Calculated properties

[PBEsol] Sc2TiPt3 [Immm, no. 71]: density = 11.64 g/cm3, decomposition energy ΔE_d (compound minus competing phases) = 3 meV atom⁻¹, total density of states (TDOS) at E_F = 0.47 per eV per atom
[RPBE against the same mixture relaxed again] La2Pd2Ge [C2/c, no. 15], compare: mixture: E_RPBE(compound) − E_RPBE(competing-phase mixture) = 53 meV atom⁻¹
[r2SCAN+rVV10] Mg5Pd3 (211) [I4/mcm, no. 140]: E_surf = 1.18 J/m^2
[r2SCAN] Hf6Zr3O (310) [Cmc2_1, no. 36]: E_surf = 2.05 J/m^2
[an optimally tuned hybrid with spin-orbit coupling] KAlTe2 [I4/mcm, no. 140]: calculated E_g = 2.88 eV
[r2SCAN] Co7NiSi16 (110) [Fm-3m, no. 225], treated as non-magnetic: E_surf = 1.92 J/m^2
[r2SCAN] Ba3In2Sn2 [Immm, no. 71]: average vacancy-set energy = 1.40 eV
[r2SCAN] Pr2Sn3Bi [Cmmm, no. 65]: K_0 = 56 GPa
[r2SCAN+rVV10] Zr2RuGa3 [P6_3/mmc, no. 194]: highest magnetic moment on any atom = 0.23 μB, saturation magnetisation μ_0M_s = 0.09 T, abs(P(E_F)) = 52 %, E(lowest non-FM order) − E(FM) = 7 meV per magnetic atom
[r2SCAN] Mg3AuGa3 (11-2) [C2/m, no. 12]: E_surf = 0.81 J/m^2
[r2SCAN] α-elemental iron: density = 7.90 g/cm3, decomposition energy ΔE_d (compound minus competing phases) = 0 meV atom⁻¹, cohesive energy of the solid = 4.66 eV/atom, total density of states (TDOS) at E_F = 0.73 per eV per atom; vs observed: density 7.86 g/cm³ (bc cubic, 293 K), cohesive energy 97 kcal/mol (α)
[r2SCAN] Zr4Pd2N (311) [Fd-3m, no. 227]: E_surf = 2.06 J/m^2
[r2SCAN] AgAl2 [I4/mcm, no. 140]: net magnetic moment μ = 0.00 μB/atom
[r2SCAN] Ba5Ga5Sb [P-6m2], (20-21) surface: E_surf = 0.62 J/m^2
[r2SCAN] Ta5C4 [I4/m, no. 87], treated as non-magnetic: calculated E_g = 0.00 eV
[r2SCAN] Tb4PTe3 [Cmmm, no. 65]: ΔE_f = -1.70 eV/atom